Calculated properties

Formula & Space group & System & Functional & Distance between Re and its nearest neighbor S in the 0 charge state [Å] & off-center distance of the Re dopant, charge state 0 [Å] & Distance between Re and its nearest neighbor S in the -1 charge state [Å] & off-center distance of the Re dopant, charge state -1 [Å] \\
\hline
ordered ZnSe$_{0.25}$S$_{0.75}$ & P$\bar{4}$3m & Re$_\text{Zn}$ center, an ordered alloy & HSE06 & 2.41 & 0.23 & 2.37 & 0.54 \\